Formula	Symmetry	Theory	Bulk modulus B [GPa]
CuAgCdSnS4	I-4	GAM	47
VMo₂S₅Se	No. 156	rVV10	54